Computed values

| formula | space group | theory | remark | result |
|---|---|---|---|---|
| Fm-3m Pt (111) grown on Fd-3m PrMg<sub>2</sub> (111), fit 3 | - | r2SCAN+rVV10 | - | work of separation (WoS) 4.18 J/m^2; shortest interatomic distance across the interface 2.58 Å; interfacial contact potential 2.53 eV |
| Pm-3m CuAu<sub>3</sub> (100) grown on P4<sub>1</sub>2<sub>1</sub>2 TeO<sub>2</sub> (100) | - | r2SCAN+rVV10 | - | shortest interatomic distance across the interface 1.92 Å; potential step due to the interface dipole 0.729 eV |
| Fm-3m Al(110) on Cmcm KCuO2(110) | - | r2SCAN+rVV10 | - | shortest interatomic distance across the interface 1.77 Å; potential step due to the interface dipole 1.41 eV |
| In<sub>0.4375</sub>Al<sub>0.5625</sub>As<sub>0.4375</sub>P<sub>0.5625</sub>/InP, pseudomorphic on In<sub>0.4375</sub>Al<sub>0.5625</sub>As<sub>0.4375</sub>P<sub>0.5625</sub>(110) | - | HSE06 + SOC | - | band offset CBM(InP) − CBM(In<sub>0.4375</sub>Al<sub>0.5625</sub>As<sub>0.4375</sub>P<sub>0.5625</sub>) -0.371 eV; band offset VBM(In<sub>0.4375</sub>Al<sub>0.5625</sub>As<sub>0.4375</sub>P<sub>0.5625</sub>) − VBM(InP) -0.239 eV; calculated energy gap of In<sub>0.4375</sub>Al<sub>0.5625</sub>As<sub>0.4375</sub>P<sub>0.5625</sub> 2.03 eV; calculated energy gap of InP 1.42 eV |
| P6<sub>3</sub>/mmc RhTe (10-11) grown on Pna2<sub>1</sub> ZnCl<sub>2</sub> (010) | - | r2SCAN+rVV10 | this method failed a lab check: work of separation | work of separation (WoS) 0.869 J/m^2 |
| Pnma PdSi (101) on top of R-3c Ga<sub>2</sub>O<sub>3</sub> (0001) | - | r2SCAN+rVV10 with HSE06 band edges | this method failed a lab check: a barrier's change between two metals on one substrate | n-SBH 1.84 eV; p-SBH 2.80 eV |
| P2<sub>1</sub>/m HfTe<sub>3</sub> (001) grown on Fddd TiSi<sub>2</sub> (001), fit 3 | - | r2SCAN+rVV10 | - | work of separation (WoS) 1.09 J/m^2; shortest interatomic distance across the interface 2.83 Å; interfacial contact potential 1.35 eV |
| Hf3NiSi3 | C2/m | r2SCAN | - | crystallographic density D<sub>x</sub> 10.13 g/cc; E<sub>compound</sub> − E<sub>competing</sub> phases -3 meV/atom; atomization energy per atom 6.28 eV/atom; Fermi-level density of states 0.37 per eV per atom |
| Ag (001) in contact with TaN (11−20) (ε-TaN type) | - | r2SCAN+rVV10 | - | interfacial cleavage energy 1.32 J/m^2; interfacial work of adhesion (bounded above by 2γ of the metal) 1.32 J/m^2; equilibrium wetting angle θ<sub>eq</sub> 89.0 deg; interfacial separation 2.20 Å |
| I4<sub>1</sub>/amd Sn (110) on top of Fm-3m LiF (100) | - | r2SCAN+rVV10 with HSE06 band edges | this method failed a lab check: a barrier's change between two metals on one substrate | n-SBH 6.76 eV; p-SBH 5.09 eV |
| Fm-3m TiC (100) grown on F-43m AlAs (110) | - | r2SCAN+rVV10 | this method failed a lab check: work of separation | work of separation (WoS) 1.07 J/m^2 |
| YCu<sub>2</sub>Ge<sub>2</sub> | I4/mmm, No. 139 | r2SCAN | - | formation energy per atom -0.55 eV/atom |
| Zn4SeS3 | P-43m | r2SCAN | - | r²SCAN adhesion energy per unit area on silver (001) 0.43 J/m^2 |
| Os on BP(110) | - | r2SCAN with HSE06 band edges | this method failed a lab check: a barrier's change between two contacts on one III–V crystal; this method failed a lab check: a barrier's change between two nitrides or other such compounds on Si or Ge | n-SBH 1.18 eV; p-SBH 0.770 eV |
| Fm-3m Al(100) on Fm-3m TiC(100), fit 2 | - | r2SCAN+rVV10 | - | work of separation (WoS) 1.94 J/m^2; shortest interatomic distance across the interface 2.03 Å; interfacial contact potential -0.204 eV |
| Pm-3m LaPd<sub>3</sub> (111) grown on P6<sub>3</sub>/mmc InSe (0001) | - | r2SCAN+rVV10 | - | shortest interatomic distance across the interface 2.41 Å; potential step due to the interface dipole -1.15 eV |
| P6/mmm LaGa<sub>2</sub> (0001) grown on P6<sub>3</sub>/mmc GaSe (0001) | - | r2SCAN+rVV10 | this method failed a lab check: work of separation | work of separation (WoS) 1.31 J/m^2 |
| β-(Al0.25Ga0.75)2O3/β-(Al0.375Ga0.625)2O3, pseudomorphic on β-(Al0.375Ga0.625)2O3(001) | - | a dielectric-dependent hybrid + SOC | this method failed a lab check: barrier for holes | band offset VBM(β-(Al0.25Ga0.75)2O3) − VBM(β-(Al0.375Ga0.625)2O3) 0.0894 eV |
| AlPSb (18.75% Sb)/GaPSb (50% Sb), pseudomorphic on AlAs(001) | - | HSE06 + SOC | - | band offset CBM(GaP<sub>0.5</sub>Sb<sub>0.5</sub>) − CBM(AlP<sub>0.8125</sub>Sb<sub>0.1875</sub>) 0.613 eV; band offset VBM(AlP<sub>0.8125</sub>Sb<sub>0.1875</sub>) − VBM(GaP<sub>0.5</sub>Sb<sub>0.5</sub>) -0.836 eV; calculated energy gap of AlP<sub>0.8125</sub>Sb<sub>0.1875</sub> 1.50 eV; calculated energy gap of GaP<sub>0.5</sub>Sb<sub>0.5</sub> 1.28 eV |
| rhombohedral RbLaS2(0001) on a tetragonal CaWO4(112) substrate | - | r2SCAN+rVV10 with HSE06 band edges | - | band offset VBM(RbLaS<sub>2</sub>) − VBM(CaWO<sub>4</sub>) 4.75 eV; band offset CBM(RbLaS<sub>2</sub>) − CBM(CaWO<sub>4</sub>) 2.60 eV |
| amorphous Si0.7Be0.3O1.7 on GaN | - | r2SCAN with hybrid band edges | a learned potential made the glass; this method failed a lab check: barrier for electrons | band offset CBM(Si<sub>0.7</sub>Be<sub>0.3</sub>O<sub>1.7</sub>) − CBM(GaN) 4.35 eV |
| P-4m2 AlInAs2(100) [zincblende (110)] on Fm-3m CaS(100) | - | r2SCAN+rVV10 | - | work of separation (WoS) 0.589 J/m^2; shortest interatomic distance across the interface 2.38 Å; potential step due to the interface dipole 1.44 eV |
| P6<sub>3</sub>/mmc C (0001) grown on R-3c IrF<sub>3</sub> (0001) | - | r2SCAN+rVV10 | - | shortest interatomic distance across the interface 2.36 Å; potential step due to the interface dipole -2.51 eV |
| Fm-3m Pd (110) grown on R3m InGaZnO<sub>4</sub> (11-20) | - | r2SCAN+rVV10 | - | shortest interatomic distance across the interface 2.03 Å; potential step due to the interface dipole 0.0413 eV |
| Pnma CaMnO<sub>3</sub> (100) grown on P2<sub>1</sub>/m ZrS<sub>3</sub> (001) | - | r2SCAN+rVV10 | - | work of separation (WoS) 0.413 J/m^2; shortest interatomic distance across the interface 3.11 Å; potential step due to the interface dipole 0.316 eV |
| Fd-3m TiW (100) [bcc (100)] on top of I-4 BAsO<sub>4</sub> (100) | - | r2SCAN+rVV10 with HSE06 band edges | this method failed a lab check: a barrier's change between two metals on one substrate | n-SBH 1.88 eV; p-SBH 4.86 eV |
| GaN/AlGaN (31.25% Al), pseudomorphic on ZnO(0001) | - | HSE06 + SOC | - | band offset CBM(Al<sub>0.3125</sub>Ga<sub>0.6875</sub>N) − CBM(GaN) 0.322 eV; calculated energy gap of GaN 3.04 eV; calculated energy gap of Al<sub>0.3125</sub>Ga<sub>0.6875</sub>N 3.55 eV |
| P4<sub>2</sub>/nmc HgI<sub>2</sub> (001) grown on P6<sub>3</sub>/mmc BN (0001) | - | r2SCAN+rVV10 | - | work of separation (WoS) 0.226 J/m^2; shortest interatomic distance across the interface 3.53 Å; potential step due to the interface dipole 0.154 eV |
| Pca2<sub>1</sub> HfO<sub>2</sub> (100)/R-3m GeSb<sub>2</sub>Te<sub>4</sub> (0001) heterointerface | - | r2SCAN+rVV10 with HSE06 band edges | - | band offset VBM(HfO<sub>2</sub>) − VBM(GeSb<sub>2</sub>Te<sub>4</sub>) -3.25 eV; band offset CBM(HfO<sub>2</sub>) − CBM(GeSb<sub>2</sub>Te<sub>4</sub>) 2.56 eV |
| Fm-3m Au (111) grown on I4/mcm CuAl<sub>2</sub> (101), fit 4 | - | r2SCAN+rVV10 | - | work of separation (WoS) 2.70 J/m^2; shortest interatomic distance across the interface 2.45 Å; interfacial contact potential 0.483 eV |
| NiTeO<sub>4</sub>(010) surface | P2<sub>1</sub>/c, No. 14 | r2SCAN | - | E<sub>surf</sub> 1.14 J/m^2 |
| BaNi gate on amorphous SiO<sub>2</sub> | - | r2SCAN with HSE06 band edges | a learned potential made the glass; doubtful | p-SBH 6.44 eV |